formula & case & method & remark & molecular adsorption energy (negative if bound) [eV] \\
\hline
non-crystalline SiO2 with 4.1 surface OH groups per square nanometer & (cyclopentadienyl)tris(dimethylamido)hafnium adsorbed on a full inhibitor layer of trimethoxy(phenyl)silane (bound by SiPh(OMe)3 + H* → SiC8H11O2* + CH4O; 2.1 per nm²), less one molecule per cell,, 1.45 nm² cell & HSE06-D3(BJ)//r2SCAN+rVV10 & not checked against measurements; one patch of a glass that a learned potential made; the reference layer relaxed to a lower form; the slab has a lower form & -1.21 \\